Simulation summary

## ScAsTe (P4/nmm)
HSE12s+SOC results
theoretical electronic band gap: 0.00 eV

## ordered Si$_{0.5}$Ge$_{0.5}$(100) surface (Pmma), 7.8-Å-thick slab passivated with hydrogen
r2SCAN+SOC results
theoretical electronic band gap: 1.32 eV
experiment: Si0.5Ge0.5 (alloy, amorphous): optical gap = 1.43 eV (film, hydrogenated a-Si,Ge:H, about 50 at.% Ge, magnetron sputtered, Tauc plot)